Crystal & Space group & Case & Method & Remark & Result \\
\hline
tetragonal In$_3$SbSe$_2$ & I4/mmm & neutral antisite selenium on the antimony sublattice, supercell size: 30 atoms & r2SCAN & - & density of electronic states g(E) within roughly 0.4 eV on either side of the Fermi level 0.303 states/eV per atom \\
hexagonal CaCu$_2$Ga$_3$ & P6/mmm & substitutional palladium impurity at the copper site, 1/12 substitution & PBEsol & - & density of electronic states g(E) within roughly 0.4 eV on either side of the Fermi level 0.275 states/eV per atom \\
Ta7NbC8 & P2/m & - & PBEsol & - & density of electronic states g(E) within roughly 0.4 eV on either side of the Fermi level 0.307 states/eV per atom \\
trigonal Ta$_3$WCr$_8$ & P3m1 & substitutional manganese impurity at the chromium site (site 2 of 4), 1/24 substitution & HISS & - & density of electronic states g(E) within roughly 0.4 eV on either side of the Fermi level 0.530 states/eV per atom \\
orthorhombic Sr$_4$Zn$_3$Ga & Pmm2 & neutral gallium self-interstitial, supercell size: 32 atoms & HSE06 & - & density of electronic states g(E) within roughly 0.4 eV on either side of the Fermi level 0.638 states/eV per atom \\
tetragonal Nb$_2$VSi$_2$ & P4/mbm & neutral niobium monovacancy, supercell size: 30 atoms & PBEsol & - & density of electronic states g(E) within roughly 0.4 eV on either side of the Fermi level 0.614 states/eV per atom \\
tetragonal Ag$_6$Cu & I4/mmm & neutral nitrogen interstitial, supercell size: 35 atoms & r2SCAN & - & density of electronic states g(E) within roughly 0.4 eV on either side of the Fermi level 0.269 states/eV per atom \\
tetragonal Ca$_2$NiAgC & P4/mmm & substitutional boron impurity at the carbon site, 1/6 substitution & PBEsol & - & density of electronic states g(E) within roughly 0.4 eV on either side of the Fermi level 0.392 states/eV per atom \\
MnPd2Ga & P4/mmm & neutral Pd-on-Mn antisite, 32-atom cell & BEEF-vdW & - & density of electronic states g(E) within roughly 0.4 eV on either side of the Fermi level 0.447 states/eV per atom; spin polarization near the Fermi level -55.86 %; net spin magnetization integrated over the cell 30.46 μB; largest atomic spin magnetic moment 3.899 μB \\
YZrAs & I4/mmm & neutral Zr vacancy, 30-atom cell & HISS & - & density of electronic states g(E) within roughly 0.4 eV on either side of the Fermi level 0.649 states/eV per atom \\
trigonal Ti$_3$WAl$_2$C$_2$ & P3m1 & neutral antisite aluminum on the carbon sublattice (next to 6 Ti), supercell size: 32 atoms & r2SCAN & - & density of electronic states g(E) within roughly 0.4 eV on either side of the Fermi level 0.437 states/eV per atom \\
tetragonal TiTaCu & P4/nmm & neutral titanium monovacancy, supercell size: 24 atoms & r2SCAN & - & density of electronic states g(E) within roughly 0.4 eV on either side of the Fermi level 0.901 states/eV per atom \\
Sc3Zn8Al & R3m & Sn substituting for Al, 1 in 4 & PBEsol & - & density of electronic states g(E) within roughly 0.4 eV on either side of the Fermi level 0.698 states/eV per atom \\
A15 Cr$_3$Pt & Pm$\bar{3}$n & - & r2SCAN & - & density of electronic states g(E) within roughly 0.4 eV on either side of the Fermi level 1.332 states/eV per atom \\
monoclinic Pt$_2$Cu$_3$Al$_4$ & P2/m & neutral platinum monovacancy (site 2 of 2), supercell size: 36 atoms & HSE06 & - & density of electronic states g(E) within roughly 0.4 eV on either side of the Fermi level 0.291 states/eV per atom \\
Ni8Ge & I4/mmm & - & PBEsol & - & density of electronic states g(E) within roughly 0.4 eV on either side of the Fermi level 1.436 states/eV per atom; largest atomic spin magnetic moment 0.348 μB \\
orthorhombic Ti$_6$CrMn$_5$ & Cmmm & - & PBEsol & - & density of electronic states g(E) within roughly 0.4 eV on either side of the Fermi level 1.292 states/eV per atom; spin polarization near the Fermi level -2.98 %; largest atomic spin magnetic moment 1.450 μB \\
monoclinic Hf$_4$C$_2$SO & C2/m & - & PBEsol & - & density of electronic states g(E) within roughly 0.4 eV on either side of the Fermi level 0.266 states/eV per atom \\
trigonal Ta$_4$Nb$_2$C$_3$ & P31m & - & PBEsol & - & density of electronic states g(E) within roughly 0.4 eV on either side of the Fermi level 0.339 states/eV per atom \\
ZrGa2 & Cmmm & - & r2SCAN+rVV10 & - & density of electronic states g(E) within roughly 0.4 eV on either side of the Fermi level 0.332 states/eV per atom \\
tetragonal Ag$_9$Zn$_2$Ga & P4/mmm & substitutional indium impurity at the zinc site, 1/4 substitution & r2SCAN+SOC & - & density of electronic states g(E) within roughly 0.4 eV on either side of the Fermi level 0.288 states/eV per atom \\
rhombohedral MgPd$_3$In$_3$ & R$\bar{3}$m & neutral palladium monovacancy, supercell size: 28 atoms & HSE06 & - & density of electronic states g(E) within roughly 0.4 eV on either side of the Fermi level 0.321 states/eV per atom \\
trigonal CoSi$_4$ & P3$_1$21 & substitutional iron impurity at the cobalt site, 1/6 substitution & r2SCAN & - & density of electronic states g(E) within roughly 0.4 eV on either side of the Fermi level 0.207 states/eV per atom \\
ScTa11Nb20C16 & P3m1 & - & HSE06 & - & density of electronic states g(E) within roughly 0.4 eV on either side of the Fermi level 0.258 states/eV per atom \\
tetragonal Ni$_3$Cu$_4$ & I4/mmm & neutral hydrogen interstitial, supercell size: 35 atoms & r2SCAN+rVV10 & - & density of electronic states g(E) within roughly 0.4 eV on either side of the Fermi level 0.754 states/eV per atom; spin polarization near the Fermi level -36.98 %; net spin magnetization integrated over the cell 5.911 μB; largest atomic spin magnetic moment 0.678 μB \\
orthorhombic In$_2$BiSe$_4$ & Imma & substitutional arsenic impurity at the selenium site (next to 1 Bi and 3 In), 1/16 substitution & WC & - & density of electronic states g(E) within roughly 0.4 eV on either side of the Fermi level 0.213 states/eV per atom \\
tetragonal MgPd$_2$Cu & P4/mmm & - & r2SCAN & - & density of electronic states g(E) within roughly 0.4 eV on either side of the Fermi level 0.241 states/eV per atom \\
monoclinic MgYAg$_6$ & C2/m & neutral yttrium monovacancy, supercell size: 32 atoms & HSE06 & - & density of electronic states g(E) within roughly 0.4 eV on either side of the Fermi level 0.335 states/eV per atom \\
monoclinic Fe$_2$CoNi & Cm & neutral nickel monovacancy, supercell size: 36 atoms & r2SCAN+rVV10 & doubtful: the cells may differ in a second way, such as a distortion that only some of them made, so their differences needn't come from the stated change & density of electronic states g(E) within roughly 0.4 eV on either side of the Fermi level 0.781 states/eV per atom; spin polarization near the Fermi level -63.68 %; net spin magnetization integrated over the cell 72.82 μB \\
rhombohedral ordered Sn$_{0.1875}$Si$_{0.3125}$Ge$_{0.5}$ & R3m & - & LDA & - & density of electronic states g(E) within roughly 0.4 eV on either side of the Fermi level 0.084 states/eV per atom \\
orthorhombic ZrNiInSe$_3$ & Cmcm & substitutional manganese impurity at the nickel site, 1/6 substitution & r2SCAN+rVV10 & doubtful: the cells may differ in a second way, such as a distortion that only some of them made, so their differences needn't come from the stated change & density of electronic states g(E) within roughly 0.4 eV on either side of the Fermi level 0.322 states/eV per atom \\
orthorhombic Ag$_2$In & Pnma & - & LDA & - & density of electronic states g(E) within roughly 0.4 eV on either side of the Fermi level 0.292 states/eV per atom \\